Calculations on an MFM capacitor at V = 0 (film: Pca21 Hf0.5Zr0.5O2 (001), both electrodes: W (110)) (8 cation planes thick, ordered alloy, bcc W strained to fit the film, abrupt single-domain model, polarization counted from cubic fluorite, with Ti in place of all the outermost cations at its top interface, polarized toward the top interface) with PBEsol with a finer k-mesh on r2SCAN+rVV10 geometries (remark: the same calculation in HSE06 missed its lab check) yield an E_C − E_F at the interface that the polarisation points away from of 1.45 eV, an electron barrier height for polarization directed toward the interface of 1.68 eV, an E_F − E_V at the interface that the polarisation points away from of 2.61 eV and a Schottky barrier for holes Φ_Bp (P toward the contact) of 2.38 eV.